MACE-MPA-0 (machine-learned potential) run on Mn3Ru2CoAs3 [Amm2] finished: lowest optical phonon at the zone centre (negative if imaginary) = 93.99 cm⁻¹
DFT (PBEsol) run on Hf6NiSe2 [P-62m] finished: lowest optical phonon at the zone centre (negative if imaginary) = 83.12 cm⁻¹
DFT (PBEsol) run on Ta3W4Mo [P4/mmm] finished: lowest optical phonon at the zone centre (negative if imaginary) = 60.75 cm⁻¹
PET-OMAD-S (machine-learned potential) run on TiTaMo2 [Cmcm] finished: lowest optical phonon at the zone centre (negative if imaginary) = 121.3 cm⁻¹
DFT (PBEsol) run on Pt2B [Fddd] finished: lowest optical phonon at the zone centre (negative if imaginary) = 37.70 cm⁻¹
SevenNet-l3i5 (machine-learned potential) run on SrLaAuSTe2 [Cmcm] finished: lowest optical phonon at the zone centre (negative if imaginary) = -25.46 cm⁻¹
PET-OMat-S (machine-learned potential) run on Ni2CuAl [Pmmm] finished: lowest optical phonon at the zone centre (negative if imaginary) = 172.3 cm⁻¹
SevenNet-0 (machine-learned potential) run on SrNiCu2Ga4 [R-3m] finished: lowest optical phonon at the zone centre (negative if imaginary) = 35.04 cm⁻¹
PET-MAD-S 1.6+D3(BJ) (machine-learned potential) run on HgZn3S3Se [R3m] finished: lowest optical phonon at the zone centre (negative if imaginary) = 26.03 cm⁻¹
PET-OMAD-S (machine-learned potential) run on HfRuPdGa [I-4m2] finished: lowest optical phonon at the zone centre (negative if imaginary) = 134.2 cm⁻¹
MACE-MPA-0 (machine-learned potential) run on Ca3Ni2Sn4 [C2/m] finished: lowest optical phonon at the zone centre (negative if imaginary) = 32.34 cm⁻¹
DFT (PBEsol) run on In3Ga2AsSb4 [Cm] finished: lowest optical phonon at the zone centre (negative if imaginary) = 37.25 cm⁻¹